1. bare TiN(100), reaction AlH3(NMe3) → AlH3* + NMe3* (AlH3(NMe3) = trihydrido(trimethylamine)aluminium) at a full inhibitor layer of aniline (bound by aniline → C6H6N* + ½ H2; 4.5 per nm²), 1.78 nm² cell: optB88-vdW//r2SCAN+rVV10 (remark: not checked against measurements; other bonds change too; the inhibitors move aside, over an unknown barrier) reaction energy (from the separated reactants to the adsorbed products) 0.54 eV